DFT results

AlP (110) [F-43m]/SrS (100) [Fm-3m] stack by r2SCAN+rVV10 with HSE06 band edges → valence-band offset (AlP minus SrS) 0.343 eV, conduction-band offset (AlP minus SrS) -0.808 eV
F-43m ScNiBi(110) on I-42d CuGaSe2(110) by r2SCAN+rVV10 with HSE06 band edges → valence-band offset (ScNiBi minus CuGaSe2) 0.731 eV, conduction-band offset (ScNiBi minus CuGaSe2) -0.428 eV
Si3N4 (10-10) [P31c]/AgLaOS (001) [P4/nmm] stack by r2SCAN+rVV10 with HSE06 band edges → valence-band offset (Si3N4 minus AgLaOS) -0.813 eV, conduction-band offset (Si3N4 minus AgLaOS) 2.94 eV
GdAlO3 (001) [Pnma]/Ta2O5 (100) [C2/c] stack by r2SCAN+rVV10 with HSE06 band edges (remark: 4f levels left out) → valence-band offset (GdAlO3 minus Ta2O5) 0.516 eV, conduction-band offset (GdAlO3 minus Ta2O5) 2.67 eV
RbHgF3 (110) [Pm-3m]/LaAlO3 (110) [Pm-3m] stack, coincidence cell 2 by r2SCAN+rVV10 with HSE06 band edges → valence-band offset (RbHgF3 minus LaAlO3) -1.38 eV, conduction-band offset (RbHgF3 minus LaAlO3) -4.03 eV
ScPtSb (110) [F-43m]/CdTe (110) [F-43m] stack by r2SCAN+rVV10 with HSE06 band edges → valence-band offset (ScPtSb minus CdTe) 1.45 eV, conduction-band offset (ScPtSb minus CdTe) 0.937 eV
HgCdTe2 (112) [P-4m2] [zincblende (110)]/CuGaS2 (110) [I-42d] stack by r2SCAN+rVV10 with HSE06 band edges → valence-band offset (HgCdTe2 minus CuGaS2) 0.470 eV, conduction-band offset (HgCdTe2 minus CuGaS2) -1.28 eV
TiO2 (110) [P42/mnm]/Li2Te (110) [Fm-3m] stack by r2SCAN+rVV10 with HSE06 band edges → valence-band offset (TiO2 minus Li2Te) -2.45 eV, conduction-band offset (TiO2 minus Li2Te) -1.99 eV